Computed values

When rhombohedral Ni₃In₂PBr [R3m] is calculated with PET-OMat-S (machine-learned potential), the C44 is 33.63 GPa, the Poisson's ratio (Voigt–Reuss–Hill average) is 0.294, the polycrystalline longitudinal elastic wave velocity v_l is 3.975 km/s, the polycrystalline transverse sound velocity is 2.148 km/s and the Debye temperature from elastic constants is 276.6 K. When trigonal ordered Cd₀.₅Hg₀.₅Se₀.₅Te₀.₅ [P3m1] is calculated with DFT-PBEsol (remark: doubtful), the C44 is 11.35 GPa, the Poisson's ratio (Voigt–Reuss–Hill average) is 0.373, the polycrystalline longitudinal elastic wave velocity v_l is 3.026 km/s, the polycrystalline transverse sound velocity is 1.363 km/s and the Debye temperature from elastic constants is 145.0 K. When CdTiP2 [R3m] is calculated with PET-OMAD-S (machine-learned potential), the C44 is 9.26 GPa, the Poisson's ratio (Voigt–Reuss–Hill average) is 0.341, the polycrystalline longitudinal elastic wave velocity v_l is 3.823 km/s, the polycrystalline transverse sound velocity is 1.877 km/s and the Debye temperature from elastic constants is 224.5 K. When rhombohedral ordered AlAs₀.₅Sb₀.₅ [R3m] is calculated with PET-MAD-S 1.6 (machine-learned potential), the C44 is 29.35 GPa, the Poisson's ratio (Voigt–Reuss–Hill average) is 0.266, the Vickers hardness (empirical model) is 4.823 GPa, the polycrystalline longitudinal elastic wave velocity v_l is 5.021 km/s, the polycrystalline transverse sound velocity is 2.834 km/s and the Debye temperature from elastic constants is 316.1 K. We ran DFT-PBEsol on RuAl [Pm-3m] (on the lattice of CoAl) and found that its C44 is 221.1 GPa, its Poisson's ratio (Voigt–Reuss–Hill average) is 0.307, its polycrystalline longitudinal elastic wave velocity v_l is 8.395 km/s, its polycrystalline transverse sound velocity is 4.428 km/s and its Debye temperature from elastic constants is 657.8 K. We ran GFN1-xTB (tight binding) on rhombohedral indium gallium phosphide (In₆GaP₇) [R3m] and found that its C44 is 23.74 GPa, its Poisson's ratio (Voigt–Reuss–Hill average) is 0.330, its Vickers hardness (empirical model) is 3.992 GPa, its polycrystalline longitudinal elastic wave velocity v_l is 4.824 km/s, its polycrystalline transverse sound velocity is 2.432 km/s and its Debye temperature from elastic constants is 274.5 K. When TiN (Fm-3m) is measured, the C44 is 170 GPa (cubic), the Poisson's ratio is 0.25, the longitudinal speed of sound is 9.4 km/s (Brillouin scattering), the transverse speed of sound is 5.72 km/s (Brillouin scattering) and the Debye temperature is 636 K (B1, calorimetric, computed per mole of metal atoms, not per mole of all atoms, low-temperature specific heat). We ran r²SCAN+rVV10 on titanium nitride (TiN) and found that its C44 is 179.1 GPa, its Poisson's ratio (Voigt–Reuss–Hill average) is 0.224, its polycrystalline longitudinal elastic wave velocity v_l is 10.28 km/s, its polycrystalline transverse sound velocity is 6.128 km/s and its Debye temperature from elastic constants is 954.3 K. When tetragonal indium lead telluride (InPbTe₂) [P4/mmm] is calculated with MACE-MPA-0 (machine-learned potential), the C44 is 11.73 GPa, the Poisson's ratio (Voigt–Reuss–Hill average) is 0.298, the polycrystalline longitudinal elastic wave velocity v_l is 2.855 km/s, the polycrystalline transverse sound velocity is 1.531 km/s and the Debye temperature from elastic constants is 157.8 K. When rhombohedral bismuth ruthenium lanthanum oxide (Bi₂RuLaO₆) [R3] is calculated with MACE-MPA-0 (machine-learned potential), the C44 is 31.55 GPa, the Poisson's ratio (Voigt–Reuss–Hill average) is 0.411, the polycrystalline longitudinal elastic wave velocity v_l is 3.727 km/s, the polycrystalline transverse sound velocity is 1.446 km/s and the Debye temperature from elastic constants is 196.3 K. We ran GFN1-xTB (tight binding) on CuPt-ordered GaAlAs2 [R3m] and found that its C44 is 19.56 GPa. In experiments on Cu (Fm-3m), the C44 is 75 GPa (cubic, single crystal, 298 K), the Poisson's ratio is 0.36 (>99.95% purity), the longitudinal speed of sound is 5.01 km/s (approximate), the transverse speed of sound is 2245 m/s (polycrystal, unstressed, polarized perpendicular to later stress axis, EMAR) and the Debye temperature is 344 K (fcc, 0 K, from elastic constants). We ran DFT-PBE on Cu and found that its C44 is 78.80 GPa, its Poisson's ratio (Voigt–Reuss–Hill average) is 0.338, its polycrystalline longitudinal elastic wave velocity v_l is 4.852 km/s, its polycrystalline transverse sound velocity is 2.400 km/s and its Debye temperature from elastic constants is 350.4 K. We ran DFT (LDA) on tetragonal LuSiGeNbO₈ [I4̄m2] and found that its C44 is 94.21 GPa, its Poisson's ratio (Voigt–Reuss–Hill average) is 0.312, its polycrystalline longitudinal elastic wave velocity v_l is 7.495 km/s, its polycrystalline transverse sound velocity is 3.919 km/s and its Debye temperature from elastic constants is 587.9 K. When RuPtCo4Si6 [I-42m] is calculated with PET-OMat-S (machine-learned potential), the C44 is 34.31 GPa. When Sn3SSeTe [P3m1] is calculated with DFT (LDA) (remark: doubtful), the C44 is 55.88 GPa, the Poisson's ratio (Voigt–Reuss–Hill average) is 0.262, the polycrystalline longitudinal elastic wave velocity v_l is 4.120 km/s, the polycrystalline transverse sound velocity is 2.341 km/s and the Debye temperature from elastic constants is 259.2 K. We ran PET-MAD-S 1.6 (machine-learned potential) on hexagonal magnesium rhenium nitride (MgReN₂) [P6₃/mmc] and found that its C44 is 174.6 GPa, its Poisson's ratio (Voigt–Reuss–Hill average) is 0.220, its polycrystalline longitudinal elastic wave velocity v_l is 6.304 km/s, its polycrystalline transverse sound velocity is 3.779 km/s and its Debye temperature from elastic constants is 588.3 K. When tetragonal Hf₂Ge₂PI [P4mm] is calculated with PET-OMat-S (machine-learned potential), the C44 is 54.47 GPa.